According to r2SCAN, an O atom (bonded to 1 In, 1 Ga and 1 Zn; 3.87 Å from the defect) at an O vacancy holding two H (charge +2; as one H on metal and a hydroxyl; the missing O was bonded to 2 Ga and 1 Zn; nearest metals Ga at 1.9 Å, Ga at 1.9 Å, Zn at 2.6 Å, In at 3.6 Å and Ga at 3.8 Å) in a-InGaZnO4 at a low density of 5.24 g/cm³ (remark: such values missed their lab check; a learned potential made the glass) has a ¹⁷O quadrupolar coupling constant C_Q of 5.16 MHz and an asymmetry parameter η of the electric field gradient tensor of 0.36. At the r2SCAN level, an O atom (bonded to 3 Ga; 3.43 Å from the defect) at an O vacancy holding one H (charge +1; as H on metal; the missing O was bonded to 2 In, 1 Ga and 1 Zn; nearest metals In at 2.1 Å, Zn at 2.2 Å, In at 2.2 Å, Ga at 2.5 Å and Zn at 3.0 Å) in a-In–Ga–Zn–O with cation ratio In:Ga:Zn = 2:1:1 (remark: such values missed their lab check; a learned potential made the glass) shows a ¹⁷O quadrupolar coupling constant C_Q of 5.07 MHz and an asymmetry parameter η of the electric field gradient tensor of 0.64. At the HSE06 on r²SCAN geometries level, an O atom (bonded to 2 In and 2 Zn; 2.81 Å from the defect) at an O vacancy (charge 0; the missing O was bonded to 1 In and 3 Zn; nearest metals In at 1.7 Å, Zn at 1.7 Å, Zn at 1.7 Å, Zn at 2.6 Å and Zn at 3.3 Å) in a-In-Zn-O (cation ratio In:Zn = 1:1) (remark: such values missed their lab check; a learned potential made the glass) shows a ¹⁷O quadrupolar coupling constant C_Q of 4.27 MHz. According to r2SCAN, an O atom (bonded to 4 In; 3.62 Å from the defect) at an O vacancy (charge +2; the missing O was bonded to 3 In and 1 Ga; nearest metals In at 2.2 Å, Ga at 2.3 Å, In at 2.3 Å, In at 2.8 Å and Ga at 3.1 Å) in a-In-Ga-O (cation ratio In:Ga = 3:1) (remark: such values missed their lab check; a learned potential made the glass; the sign means little, as η is near 1) has a ¹⁷O quadrupolar coupling constant C_Q of -2.25 MHz and an asymmetry parameter η of the electric field gradient tensor of 0.90. At the r2SCAN level, an O atom (bonded to 3 In and 1 Zn; 3.25 Å from the defect) at an O vacancy (charge 0; the missing O was bonded to 2 In and 2 Zn; nearest metals In at 1.7 Å, Zn at 2.3 Å, In at 2.5 Å, Zn at 2.6 Å and Zn at 3.1 Å) in a-In-Zn-O (cation ratio In:Zn = 1:3) (remark: such values missed their lab check; a learned potential made the glass; it may ionize in a larger cell; includes a lasting rearrangement of the glass; the sign means little, as η is near 1) shows a ¹⁷O quadrupolar coupling constant C_Q of -3.26 MHz and an asymmetry parameter η of the electric field gradient tensor of 0.92. According to LAK on r²SCAN geometries, an O atom (bonded to 1 In, 1 Ga and 2 Zn at 1.86 to 2.26 Å) in a-In–Ga–Zn–O with cation ratio In:Ga:Zn = 1:1:2 (melt-quench model no. 1, without defects) (remark: such values missed their lab check; a learned potential made the glass) has a ¹⁷O quadrupolar coupling constant C_Q of 1.63 MHz. At the r2SCAN level, an O atom (bonded to 1 Ga and 2 Zn at 1.80 to 1.96 Å) in a-In–Ga–Zn–O with cation ratio In:Ga:Zn = 1:1:4 (melt-quench model no. 3, without defects) (remark: such values missed their lab check; a learned potential made the glass) shows a ¹⁷O quadrupolar coupling constant C_Q of 5.10 MHz and an asymmetry parameter η of the electric field gradient tensor of 0.23. At the LAK on r²SCAN geometries level, an O atom (of a hydroxyl; neighbours Ga at 1.95 Å (which has 4 O), In at 2.40 Å (6 O), In at 2.58 Å (6 O); H at 0.989 Å; 0.99 Å from the defect) at interstitial H (charge -1; as a hydroxyl; nearest metals Ga at 2.4 Å, In at 2.8 Å, In at 3.0 Å, In at 3.1 Å and In at 3.1 Å) in amorphous In-Ga-Zn oxide (In:Ga:Zn = 10:1:1) (remark: such values missed their lab check; a learned potential made the glass; metals trap two of the electrons, and in HSE06 such forms are almost never as stable as charge +1; includes a lasting rearrangement of the glass) shows a ¹⁷O quadrupolar coupling constant C_Q of 6.48 MHz and an asymmetry parameter η of the electric field gradient tensor of 0.82. At the r2SCAN level, an O atom (of a hydroxyl; neighbours In at 2.17 Å (which has 5 O), In at 2.32 Å (6 O), In at 2.34 Å (6 O); H at 0.974 Å; 0.97 Å from the defect) at interstitial H (charge +1; as a hydroxyl; nearest metals Zn at 2.4 Å, In at 2.4 Å, In at 2.7 Å, In at 2.8 Å and In at 3.0 Å) in a-In–Ga–Zn–O with cation ratio In:Ga:Zn = 4:2:3 (remark: such values missed their lab check; a learned potential made the glass) shows a ¹⁷O quadrupolar coupling constant C_Q of -6.42 MHz and an asymmetry parameter η of the electric field gradient tensor of 0.23. At the LAK on r²SCAN geometries level, an O atom (bonded to 1 In, 1 Ga and 1 Zn at 1.89 to 2.10 Å) (the higher in coupling of 2 such) in amorphous In-Ga-Zn oxide (In:Ga:Zn = 3:1:2) (defect-free, quenched sample 5) (remark: such values missed their lab check; a learned potential made the glass) shows a ¹⁷O quadrupolar coupling constant C_Q of 4.44 MHz. According to r2SCAN, an O atom (bonded to 2 Ga and 1 Zn; 2.97 Å from the defect) at an O vacancy (charge 0; the missing O was bonded to 3 Ga; nearest metals Ga at 1.4 Å, Ga at 1.7 Å, Ga at 2.1 Å, Ga at 3.5 Å and Ga at 3.5 Å) in a-In–Ga–Zn–O with cation ratio In:Ga:Zn = 1:3:2 (remark: such values missed their lab check; a learned potential made the glass) has a ¹⁷O quadrupolar coupling constant C_Q of 5.38 MHz and an asymmetry parameter η of the electric field gradient tensor of 0.24. According to r2SCAN, an O atom (bonded to 3 In; 3.75 Å from the defect) at interstitial H (charge -1; as H on metal; nearest metals In at 1.8 Å, In at 1.9 Å, In at 2.8 Å, In at 2.9 Å and In at 3.5 Å) in amorphous form of In2O3 (remark: such values missed their lab check; a learned potential made the glass; usually not the lowest form at this charge) has a ¹⁷O quadrupolar coupling constant C_Q of 4.45 MHz and an asymmetry parameter η of the electric field gradient tensor of 0.32. At the r2SCAN level, an O atom (bonded to 3 In; 3.01 Å from the defect) at interstitial H (charge -1; as a hydroxyl; nearest metals In at 2.6 Å, In at 2.7 Å, In at 2.8 Å, In at 2.9 Å and In at 2.9 Å) in a-In-Zn-O (cation ratio In:Zn = 5:1) (remark: such values missed their lab check; a learned potential made the glass; it may ionize in a larger cell; metals trap two of the electrons, and in HSE06 such forms are almost never as stable as charge +1; includes a lasting rearrangement of the glass) shows a ¹⁷O quadrupolar coupling constant C_Q of 5.10 MHz and an asymmetry parameter η of the electric field gradient tensor of 0.46. At the HSE06 on r²SCAN geometries level, an O atom (neighbours Zn at 1.82 Å (which has 3 O), Zn at 2.00 Å (4 O), Zn at 2.06 Å (4 O), Zn at 2.16 Å (4 O); 2.46 Å from the defect) at an O vacancy (charge +2; the missing O was bonded to 4 Zn; nearest metals Zn at 2.1 Å, Zn at 2.3 Å, Zn at 2.3 Å, Zn at 2.4 Å and Zn at 2.9 Å) in amorphous Ga-Zn oxide (Ga:Zn = 1:5) (remark: such values missed their lab check; a learned potential made the glass) shows a ¹⁷O quadrupolar coupling constant C_Q of -1.68 MHz and an asymmetry parameter η of the electric field gradient tensor of 0.62. According to r²SCAN with semicore states, an O atom (bonded to 2 In, 1 Ga and 1 Zn at 1.88 to 2.26 Å) in a-In–Ga–Zn–O with cation ratio In:Ga:Zn = 2:2:1 (melt-quench model no. 2, without defects) (remark: such values missed their lab check; a learned potential made the glass) has a ¹⁷O quadrupolar coupling constant C_Q of -2.23 MHz. According to r2SCAN, an O atom (bonded to 3 Ga; 3.88 Å from the defect) at interstitial H (charge +1; as a hydroxyl; nearest metals Ga at 2.4 Å, Ga at 2.5 Å, Ga at 2.6 Å, Ga at 2.7 Å and Ga at 3.2 Å) in amorphous form of Ga2O3 (remark: such values missed their lab check; a learned potential made the glass) has a ¹⁷O quadrupolar coupling constant C_Q of 5.75 MHz and an asymmetry parameter η of the electric field gradient tensor of 0.47.